{"formula": "SrMg₂Ir₄Si₄", "sg": "I4̄2m, #121", "xc": "DFT (PBEsol)", "formation energy [eV/atom]": -0.7}